According to r²SCAN ΔSCF on r²SCAN+rVV10 geometries, a surface Ru atom (bonded to 9 Ru, and to 2 C and Ru of the adsorbate; 0.1 Å above the adsorbate-free surface's top heavy atom) beside intact adsorbed (2,4-dimethylpentadienyl)(ethylcyclopentadienyl)ruthenium on clean Ru(0001) (adsorbed at a surface density of 0.99 × 10¹⁴ per cm²) (remark: its lab check passed, but had no case like this; partly dissociated, with a bond stretched by over 18%) has a binding energy of the Ru 3d5/2 photoemission line (zero at the Fermi level, calibrated using one measured line) of 279.90 eV, a Ru 3d5/2 binding energy shift relative to the substrate peak of -0.09 eV, an initial-state Ru 3d5/2 chemical shift referenced to the substrate signal of -0.11 eV and a relaxation contribution to the Ru 3d5/2 chemical shift with respect to the substrate peak of 0.02 eV.